DFT results

r²SCAN+U gives Mn15AlO24 (manganese aluminum oxide) (space group #148) a net magnetic moment μ of 1.5 μ_B/atom.